At the DFT (PBEsol) level, HfN (space group P63/mmc) (+1.5% biaxial strain in the (0001) plane) shows a strain perpendicular to the (0001) plane of -0.663 %.
According to r2SCAN meta-GGA, TaSi4C5 (space group P3m1) (-1.5% biaxial strain in the (0001) plane) has a strain perpendicular to the (0001) plane of 0.548 %.